Computed values

| Formula | Symmetry | Theory | Result |
|---|---|---|---|
| Cd2Eu5Sb5F | Cmcm, no. 63 | r²SCAN+rVV10 | unscreened Drude plasma energy 1.47 eV; minimum unscreened plasma energy over polarizations 0.60 eV; lowest plasmon frequency 12.17 eV; solar absorptance α_s (opaque) 65 %; luminous transmittance T_lum for a 10 nm thin film 43 %; hyperbolic window width 0.00 eV |
| In2TiZr9 | P4/mmm, no. 123 | DFT (r2SCAN) | unscreened Drude plasma energy 2.70 eV; minimum unscreened plasma energy over polarizations 2.45 eV; lowest plasmon frequency 15.99 eV; −Re(ε)/Im(ε) at a wavelength of 633 nm 0.25; solar absorptance α_s (opaque) 37 %; luminous transmittance T_lum for a 10 nm thin film 23 % |